Simulation summary

## Si(100) slab with Cl surface coverage of 5.1 atoms per square nanometre, built from the bare p(2×2) surface with buckled dimers, 1.18 nm² cell
HSE06//r2SCAN+rVV10 results
remark: r2SCAN+rVV10 missed its lab check on level shifts
change in the vacuum level from the unmodified surface, with potentials aligned deep in the slab: 0.65 eV

## bare copper(111), reaction HfCp(NMe2)3 → C11H22HfN3* + H* (by C-H scission; HfCp(NMe2)3 = (cyclopentadienyl)tris(dimethylamido)hafnium) at a full inhibitor layer of methanethiol (bound by MeSH → CH3S* + ½ H2; 6.1 per nm²), less one molecule per cell,, 1.48 nm² cell, gas at 10 Pa
transition-state theory on rev-vdW-DF2//r2SCAN+rVV10 results
remark: not checked against measurements; an unconfirmed saddle; the inhibitors move aside, over an unknown barrier; with estimated vibrations
activation energy of the reaction from the adsorbed state, from the local Arrhenius slope at 250 °C: 0.85 eV
decadic logarithm of the rate coefficient in s⁻¹ for reaction out of the adsorbed state at 250 °C: 4.6
log10 of the reaction probability per surface collision at 250 °C: -8.3

## reactant complex of the gas-phase reaction HfCpCl3 + B(OH)(OSiH3)2 → Hf(OB(OSiH3)2)Cl3 + CpH, singlet; second reactant: a molecular model of boron's hydroxyl; surface modeled: silica
PW6B95-D3(BJ)//ωB97X-D3(BJ) results
remark: not checked against measurements
relative enthalpy at 298 K (vs. separated reactants): -38.1 kJ mol⁻¹

## amorphous In-Ga-Zn oxide (In:Ga:Zn = 4:2:3), Zn atom (bonded to 4 O; 3.70 Å from the defect) at interstitial H (charge -1; as a hydroxyl; nearest metals Zn at 2.3 Å, Zn at 2.3 Å, Zn at 2.5 Å, In at 2.7 Å and In at 3.1 Å)
LAK on r2SCAN geometries results
remark: such values missed their lab check; a learned potential made the glass; it may ionize in a larger cell; metals trap two of the electrons, and in HSE06 such forms are almost never as stable as charge +1
C_Q(⁶⁷Zn): -17.3 MHz

## amorphous SiO<sub>2</sub> with 4.1 OH/nm², reaction O-H* + Hf(MeCp)2Me(OMe) → O-Hf(MeCp)2(OMe)* + CH4 (Hf(MeCp)2Me(OMe) = methoxo(methyl)bis(methylcyclopentadienyl)hafnium) at a full inhibitor layer of (dimethylamino)trimethylsilane (bound by SiMe3(NMe2) + H* → SiC3H9* + C2H7N; 2.8 per nm²), 1.45 nm² cell
optB88-vdW//r2SCAN+rVV10 results
remark: not checked against measurements; a structure isn't fully relaxed; from a constrained structure, not a true saddle; one patch of a glass that a learned potential made; the slab has a lower form
apparent barrier (transition state vs. separated reactants): 2.53 eV
activation barrier from the adsorbed state: 3.50 eV
shift of the transition-state energy by the inhibitor, inhibited less uninhibited surface, each at its best site: 3.59 eV

## BCl<sub>3</sub> on the bare p(2×2)-reconstructed Ge(100) surface with buckled dimers, coverage 0.78 per nm², intact
RPBE-D3//r2SCAN+rVV10 results
remark: the same calculation in r2SCAN+rVV10 missed its lab check; partly dissociated, with a bond stretched by over 18%; at best metastable, as a reacted form is lower in r2SCAN+rVV10
E<sub>ads</sub> (negative for stable adsorption): -0.70 eV

## gas-phase silylation Cu(Me-amd) + SiH4 → Cu(SiH3) + HMe-amd, HMe-amd: N,N'-dimethylacetamidine, Me-amd: N,N'-dimethylacetamidinate
transition-state theory with Eckart tunneling on r2SCAN-D4//ωB97X-D3(BJ) results
remark: not checked against measurements; overstated, as the saddle lies below the reactants; the pair may be trapped as a complex
log10 of the high-pressure-limit rate constant (cm³ molecule⁻¹ s⁻¹) at 100 °C: -9.4
log10 of the high-pressure-limit rate constant (cm³ molecule⁻¹ s⁻¹) at 200 °C: -9.4
log10 of the high-pressure-limit rate constant (cm³ molecule⁻¹ s⁻¹) at 300 °C: -9.5
log10 of the high-pressure-limit rate constant (cm³ molecule⁻¹ s⁻¹) at 400 °C: -9.9

## β-Si<sub>3</sub>N<sub>4</sub>(10-10) (4.5 NH<sub>2</sub>/nm², 4.5 NH/nm²), surface N atom (bonded to 3 H and Si; donating an H bond to Cl, donating 2 H bonds to N; level with the adsorbate-free surface's top heavy atom) beside reacted HCl (split into Cl (with no bond to the surface) and H (on N)), coverage 0.76 per nm²
r2SCAN ΔSCF on r2SCAN+rVV10 geometries results
remark: its lab check passed, but had no case like this; other products may be lower
N 1s BE (vs. E<sub>vac</sub> of the adsorbate-free surface, one-point calibration to experiment): 404.19 eV
E<sub>B</sub>(N 1s) − E<sub>B</sub>(substrate N 1s): 2.85 eV
initial-state contribution to the N 1s core-level shift relative to the substrate peak: 1.94 eV
final-state relaxation term in BE(N 1s) − BE(substrate N 1s): 0.91 eV

## wurtzite AlN doped with 16.7% Gd on the cation sites, (0001) film at -1% biaxial strain, one quasi-random Al40Gd8N48 cell
r²SCAN results
remark: the same calculation in r2SCAN+rVV10 missed its lab check
thickness coupling coefficient kt²: 5.4 %

## body-centered cubic lithium, (110) top surface, current in that plane and perpendicular to [1-11], single crystal with fully diffuse surfaces
r2SCAN + a Boltzmann size-effect model results
remark: not checked against measurements
line resistivity at 295 K (5 nm CD, aspect ratio 1): 31.0 micro-ohm cm
line resistivity at 295 K (10 nm CD, aspect ratio 1): 21.0 micro-ohm cm
line resistivity at 295 K (20 nm CD, aspect ratio 1): 15.5 micro-ohm cm

## atomic F adsorbed on fluorinated α-Al2O3(1-102), with 8.2 terminal F and 8.2 bridging F per nm², coverage 0.82 per nm²
rev-vdW-DF2//r2SCAN+rVV10 results
remark: not checked against measurements; the gap nearly closes, so it's sensitive to the cell and method; the clean slab may have lower forms; the surface is metastable, as it has a lower form; a bond of the surface opens
E<sub>ads</sub> (negative for stable adsorption): -2.71 eV
adsorption energy referenced to half a gas-phase F<sub>2</sub> molecule: -1.53 eV

## HfI4 adsorbed on bare anatase TiO2(101), coverage 0.86 per nm², intact
rev-vdW-DF2//r2SCAN+rVV10 results
remark: not checked against measurements
E<sub>ads</sub> (negative for stable adsorption): -2.03 eV